Calculated properties

| formula | system | functional | remark | ¹⁷O isotropic hyperfine coupling constant [MHz] | uniaxial hyperfine constant b of the oxygen-17 nucleus (A∥ = a + 2b) [MHz] |
|---|---|---|---|---|---|
| monoclinic HfO<sub>2</sub> | Y<sub>Hf</sub>-Nb<sub>Hf</sub> associate, charge +1, spin 1/2, about C1 symmetry, nucleus: O with 1 Nb at 1.88 Å, 1 Hf at 2.20 Å and 1 Y at 2.23 Å, 2.88 Å from the atom with the most spin | r2SCAN on HSE06 geometries | in a test radical the isotropic part was over 25% off the all-electron value | -4.99 | -4.54 |
| corundum (Al<sub>2</sub>O<sub>3</sub>) | V<sub>O</sub>-La<sub>Al</sub> associate, charge +1, spin 1/2, about C1 symmetry, nucleus: O with 4 Al at 1.85 to 1.98 Å, 1.95 Å from the atom with the most spin | r2SCAN on HSE06 geometries | in a test radical the isotropic part was over 25% off the all-electron value | -55.6 | -7.84 |